{"compound": "KNp(AsO4)2", "space_group": "C2/m", "method": "r²SCAN+U", "net magnetization [μ_B/atom]": 0.17}